First-principles data

amorphous Si3N4 with 4.3×10¹⁴ cm⁻² NH2 and 4.3×10¹⁴ cm⁻² NH, (cyclopentadienyl)tris(dimethylamido)hafnium adsorbed on a full inhibitor layer of trichloro(propyl)silane (bound by Si(nPr)Cl3 + H* → SiC3H7Cl2* + HCl; 2.6 per nm²), lateral cell area 1.16 nm², under 10 Pa of gas by transition-state theory on rev-vdW-DF2//r2SCAN+rVV10 (remark: not checked against measurements; one patch of a glass that a learned potential made; the slab has a lower form; with estimated vibrations) => log10 of the equilibrium fractional coverage by the intact molecule, ignoring reactions (250 °C) -9.5
model SiOCH: methylated a-SiO2, 2.8 Si-CH3 nm⁻², 1.4 OH nm⁻², pentakis(dimethylamido)tantalum adsorbed, lateral cell area 1.45 nm², under 10 Pa of gas by transition-state theory on r2SCAN+rVV10 (remark: not checked against measurements; one patch of a glass that a learned potential made; the slab may have a lower form) => log10 of the equilibrium fractional coverage by the intact molecule, ignoring reactions (250 °C) -7.4
bare Ru(0001), bis(ethylcyclopentadienyl)ruthenium adsorbed on a full inhibitor layer of bis(dimethylamino)dimethylsilane (bound by SiMe2(NMe2)2 → SiC6H17N2* + ½ H2; 1.9 per nm²), 1.57 nm² cell, gas at 10 Pa by transition-state theory on optB88-vdW//r2SCAN+rVV10 (remark: not checked against measurements; with estimated vibrations) => log10 of the equilibrium fractional coverage by the intact molecule, ignoring reactions (250 °C) -6.5
TiN(111) + 1 ML O (next-layer N sites) + 1/3 ML H (on O), HfCl4 adsorbed on a full inhibitor layer of trimethoxy(propyl)silane (bound by Si(nPr)(OMe)3 + H* → SiC5H13O2* + CH4O; 1.8 per nm²), less one molecule per cell,, lateral cell area 1.62 nm², under 10 Pa of gas by transition-state theory on optB88-vdW//r2SCAN+rVV10 (remark: not checked against measurements; with estimated vibrations) => log10 of the equilibrium fractional coverage by the intact molecule, ignoring reactions (250 °C) 0.0
pristine Cu(111), tetrakis(dimethylamido)hafnium adsorbed on a full inhibitor layer of CF3COOH (bound by CF3COOH → C2O2F3* + ½ H2; 6.1 per nm²), less one molecule per cell,, lateral cell area 1.48 nm², under 10 Pa of gas by transition-state theory on rev-vdW-DF2//r2SCAN+rVV10 (remark: not checked against measurements; with estimated vibrations) => log10 of the equilibrium fractional coverage by the intact molecule, ignoring reactions (250 °C) -11.6
pristine W(110), dicarbonyl(methylcyclopentadienyl)(nitrosyl)molybdenum adsorbed on a full inhibitor layer of aniline (bound by aniline → C6H6N* + ½ H2; 2.0 per nm²), less one molecule per cell,, lateral cell area 1.48 nm², under 10 Pa of gas by transition-state theory on r2SCAN+rVV10 (remark: not checked against measurements; the adsorbed molecule has taken so much charge that it has all but reacted; with estimated vibrations) => log10 of the equilibrium fractional coverage by the intact molecule, ignoring reactions (250 °C) 0.0
bare Mo(110), butanoic acid adsorbed, 1.12 nm² cell, gas at 10 Pa by transition-state theory on rev-vdW-DF2//r2SCAN+rVV10 (remark: this method missed its lab check on desorption) => log10 of the equilibrium fractional coverage by the intact molecule, ignoring reactions (250 °C) 0.0
amorphous Al2O3 film surface with an areal OH density of 7.2/nm², WF6 adsorbed on a full inhibitor layer of bis(dimethylamino)dimethylsilane (bound by SiMe2(NMe2)2 + H* → SiC4H12N* + C2H7N; 1.8 per nm²), lateral cell area 1.11 nm², under 10 Pa of gas by transition-state theory on optB88-vdW//r2SCAN+rVV10 (remark: not checked against measurements; one patch of a glass that a learned potential made; the slab has a lower form; with estimated vibrations) => log10 of the equilibrium fractional coverage by the intact molecule, ignoring reactions (400 °C) -8.9